DFT results

Formula, Symmetry, System, Method, Remark, γ_surf [J/m²], measured
Ti2Pt2GeSi, R3m, "(11-20) surface, 8.3 Å film", r2SCAN, doubtful: it includes the strain energy of another functional's geometry, 2.2, -
GaAl5N6, P31m, "(10-10) surface, 9.4 Å film", WC, doubtful: it includes the strain energy of another functional's geometry, 2.6, -
HfO2, P42/nmc, "(100) surface, 7.1 Å film", r2SCAN, -, 1.2, -
NaMoO2, R-3m, "(11-20) surface, 7.1 Å film", r2SCAN, doubtful: it includes the strain energy of another functional's geometry, 1.3, -
alpha-AlF3, R-3c, "(10-10) surface, 7.1 Å film", PBE, doubtful: it includes the strain energy of another functional's geometry, 0.9, -
copper diphosphide(0 0 1), P21/c, 10.5-Å-thick slab, PBE, -, 1.1, -
BaCd2CTe(11-20), P3m1, 8.8-Å-thick slab, PBE, -, 0.2, -
tetragonal rutile stannic oxide(0 0 1), -, 6.4-Å-thick slab, r2SCAN, doubtful: it includes the strain energy of another functional's geometry, 2.1, -
Th2Al, I4/mcm, "(101) surface, 4.5 Å film", r2SCAN+SOC, doubtful: it includes the strain energy of another functional's geometry, 1.3, -
table salt(1 1 0), -, 10.0-Å-thick slab, PET-OMat-S (machine-learned potential), -, 0.3, "NaCl (Fm-3m): surface energy 0.3 J/m² (in air, splitting)"
W4Mo, C2/m, "(100) surface, 19.3 Å film", MACE-MPA-0 (machine-learned potential), -, 3.6, -
Cd5S2Se2Te(1 0 0), I-4m2, 8.6-Å-thick slab, PBEsol, -, 0.3, -
LaNi2Ge2, I4/mmm, "(100) surface, 4.2 Å film", PBEsol, -, 1.4, -
MnP-type nickel monosilicide(1 0 0), -, 5.1-Å-thick slab, PBE, -, 2.0, -
IrSi, P213, "(001) surface, 4.7 Å film", r2SCAN, -, 1.4, -
HfCoNiSi2(1 0 0), I-4m2, 3.7-Å-thick slab, SevenNet-0 (machine-learned potential), -, 2.0, -
Nb2Cr2CN, P4mm, "(110) surface, 8.6 Å film", optB88-vdW, doubtful: it includes the strain energy of another functional's geometry, 2.2, -
SnSiO4, Cmmm, "(010) surface, 9.8 Å film", PBE, -, 1.2, -
GaAlO3(11-20), R-3, 9.8-Å-thick slab, MS2, doubtful: it includes the strain energy of another functional's geometry, 1.9, -
Fe2Ni(0 1 0), Immm, 6.8-Å-thick slab, PBEsol, -, 2.7, -
HfNbCN(11-20), P-6m2, 3.7-Å-thick slab, MACE-MPA-0 (machine-learned potential), -, 1.9, -
rock-salt silver(I) chloride(0 0 1), -, 16.9-Å-thick slab, PET-OMat-S (machine-learned potential), -, 0.1, -
Fe3CoNi2, Pmmm, "(110) surface, 8.2 Å film", MEAM (force field), -, 2.0, -
Li5NCl2(11-20), R-3m, 7.2-Å-thick slab, r2SCAN+D3(BJ), -, 0.7, -
Na3Cl2Br(1 1 0), I4/mmm, 5.7-Å-thick slab, r2SCAN+D3(BJ), doubtful: it includes the strain energy of another functional's geometry, 0.3, -
MgCdHg3S5(1 0 0), Imm2, 8.3-Å-thick slab, PBEsol, -, 0.3, -
CuPt-ordered Al0.5Ga0.5As(11-20), R3m, 12.2-Å-thick slab, revPBE+D3(BJ), doubtful: it includes the strain energy of another functional's geometry, 1.0, -
ScAl5N6(0 1 0), C2/m, 4.4-Å-thick slab, rev-vdW-DF2, doubtful: it includes the strain energy of another functional's geometry, 3.9, -
HfTiN(1 0 0), Pmn21, 4.7-Å-thick slab, BLYP, doubtful: it includes the strain energy of another functional's geometry, 2.0, -
Pd, Fm-3m, "(111) surface, 6.7 Å film", MACE-MPA-0 (machine-learned potential), -, 1.3, "Pd (fcc, Fm-3m): mean surface energy 2.1 J/m²"
SrPtAs(11-20), P63/mmc, 8.6-Å-thick slab, r2SCAN, doubtful: it includes the strain energy of another functional's geometry, 1.0, -
tetragonal zirconium dioxide(1 0 0), -, 5.3-Å-thick slab, PET-OMat-S (machine-learned potential), -, 1.6, "ZrO2 (tetragonal, P42/nmc): mean surface energy 0.9 J/m² (nanostructure, surface enthalpy, nanocrystalline samples, area from XRD crystallite size, oxide melt solution calorimetry)"